First-principles data

* Mn3Ir (P63/mmc), (10-10) surface, 13.3 Å film: GGA-PBEsol (remark: doubtful) surface energy per unit area 3.13 J m⁻²
* hexagonal InGaBN₃ (P6₃/m, No. 176): rev-vdW-DF2 atomic volume 14.0 Å³ per atom